## Sn2GaAu2 in Cmc21, uniaxial strain ε = +1.2% along [010]
LDA results
D(E) averaged from about 0.2 eV below to about 0.2 eV above EF: 0.258 states/eV per atom